First-principles data

DFT (PBEsol) gives K2TlScBr6 (Fm-3m) a mean atomic volume of 36.9 Å3/atom.

DFT (PBE) predicts that CaBe2Ge2-type Ni₂LaAs₂ has a mean atomic volume of 17.2 Å3/atom.

DFT-LDA predicts that Ga₂CaP₂ (P6₃/mmc, #194) (at p = 1 GPa) has a mean atomic volume of 19.8 Å3/atom.

PET-MAD-S 1.6 (machine-learned potential) predicts that TiHfN (Cmmm, #65) has a mean atomic volume of 13.8 Å3/atom.